GFN1-xTB (tight binding) run on Mo1 Nb1 S8 W2 [P6̄m2], substitutional P on the S site (site 1 of 4), substituted fraction x = 1/24 finished: DOS within ~0.4 eV of EF = 0.363 states/eV per atom
DFT (LDA) run on Cr1 N4 Nb1 W2 [P3m1], substitutional S on the N site (site 6 of 8), 12.5% S doping finished: DOS within ~0.4 eV of EF = 0.519 states/eV per atom
rSCAN run on B1 Hf1 N1 Ti1 [R3m], substitutional Se on the B site, 25% Se doping finished: DOS within ~0.4 eV of EF = 0.338 states/eV per atom
SCAN run on CoNi2Si6 [Immm], neutral Ni vacancy, 36-atom cell finished: DOS within ~0.4 eV of EF = 0.189 states/eV per atom
WC run on Co2NiSi6 [P-3m1] finished: DOS within ~0.4 eV of EF = 0.245 states/eV per atom
DFT-r2SCAN run on C3 Hf4 N1 [R3̄m], substitutional B on the C site (site 2 of 2), substituted fraction x = 1/12 finished: DOS within ~0.4 eV of EF = 0.133 states/eV per atom
DFT-PBEsol run on Co2 Hf1 Ni2 Si4 Zr1 [C222] finished: DOS within ~0.4 eV of EF = 0.653 states/eV per atom, spin polarisation of the electronic states near the Fermi level = 1.25 %, largest on-site spin moment = 0.324 Bohr magnetons, enthalpy of mixing ΔH_mix from the Cmmm end members Co₄HfZrSi₄ and Ni₄HfZrSi₄ = 23.46 meV per atom
DFT-r2SCAN run on TaNbC2 [P-6m2], neutral Ta-on-Nb antisite, 32-atom cell (remark: doubtful: the k-mesh, or the interpolation on it, may be too coarse) finished: DOS within ~0.4 eV of EF = 0.363 states/eV per atom
DFT-PBE run on Ta2VB6 [R-3m], Nb substituting for V, 1 in 4 finished: DOS within ~0.4 eV of EF = 0.384 states/eV per atom
DFT-PBE run on Ta2WTiSi4 [Pmm2], Mo substituting for Ta (next to 6 Si, 2 Ta and 4 W), 1 in 8 finished: DOS within ~0.4 eV of EF = 0.486 states/eV per atom
DFT-PBE run on Ge2 Pd2 Sr1 [I4/mmm], neutral Pd vacancy defect, supercell size: 25 atoms finished: DOS within ~0.4 eV of EF = 0.553 states/eV per atom
DFT-PBE run on ScTaInC [P-6m2] finished: DOS within ~0.4 eV of EF = 0.366 states/eV per atom